Formula	Symmetry	Case	experimental value	Theory	Remark	Result
Hf₂SnZrSi₄O₁₆	Immm, no. 71	under biaxial strain of -3.6% in the (001) plane, other dimensions fixed	-	DFT-PBE	-	mean electron mass 0.73 electron masses
Bi₂Pb₂Te₅	P3̄m1, no. 164	-	-	rVV10	-	volume 36.6 Å³ per atom
K4SnS4	P-43m	-	-	PET-MAD-S 1.6 (machine-learned potential)	-	energy of formation -1.18 eV per atom
Al₂YLuO₆	R32, no. 155	-	-	RPBE	-	calculated smallest direct gap 5.407 eV
Nb₃TaP₄	C2, no. 5	-	-	PET-OMAD-S (machine-learned potential)	-	volume 15.5 Å³ per atom
B2 MgLa	-	-	-	PBE+D3	-	density of states within about 0.2 eV of the Fermi level 1.014 states/eV per atom; mean Fermi velocity 3.731 10⁵ m/s
C₅Si₇	Cm, no. 8	-	-	PET-OMat-S (machine-learned potential)	-	lowest optical phonon at the zone centre (negative if imaginary) 88.68 cm⁻¹
GaB₃P₄	P4̄3m, no. 215	P4̄3m atomic arrangement	-	PET-OMat-S (machine-learned potential)	-	volume 13.8 Å³ per atom
LaBiAl2O6	P4/nbm	-	-	PBE+D3	doubtful: it includes the strain energy of another functional's geometry	energy relative to the I-42m order 3.925 meV/atom
Ru₃Ag	Pm3̄m, no. 221	-	-	PW91	-	density of states within about 0.2 eV of the Fermi level 1.442 states/eV per atom; mean Fermi velocity 3.505 10⁵ m/s; spin polarisation near the Fermi level 17.64 %; largest spin moment on one atom 0.453 μB
In₄Te₂SeS	P3m1, no. 156	-	-	PET-OMat-S+D3(BJ) (machine-learned potential)	-	volume 31.5 Å³ per atom
AlTaTiC	P3̄m1, no. 164	+1.5% equibiaxial strain in (0001)	-	PET-OMat-S (machine-learned potential)	-	energy relative to the unstrained cell 6.371 meV/atom; mean in-plane stress, positive in tension 4.660 GPa
CsNaCl2	Cmcm	-	-	DFT (LDA)	doubtful: it includes the strain energy of another functional's geometry	energy of formation -2.07 eV per atom
NbW3	Cmmm	-	-	WC	-	calculated band gap 0.00 eV
Ni₄SiGe₃	Pm, no. 6	-	-	PET-OMat-S (machine-learned potential)	-	volume 13.3 Å³ per atom
wurtzite ZnO	P63mc	-	band gap 3.4 eV (0 K)	DFT-r2SCAN	-	calculated smallest direct gap 1.274 eV